Computed values

Q: What does rev-vdW-DF2 give for monoclinic ZrPtSe$_2$Te$_2$ (space group #8)?
A: The density of electronic states g(E) within roughly 0.2 eV on either side of the Fermi level is 0.264 states/eV per atom.